BaCdOSe (P6_3mc), on the lattice of BaCdOS
functional: HSE06
calculated energy band gap: 2.81 eV

AgAl3As2Se2 (P-4m2)
functional: SevenNet-l3i5 (machine-learned potential)
C44: 10.94 GPa
Poisson's ratio (Hill): 0.376
longitudinal wave velocity of the polycrystalline aggregate: 4.256 km s⁻¹
polycrystalline transverse sound velocity: 1.897 km s⁻¹
θD from the mean sound velocity: 219.2 K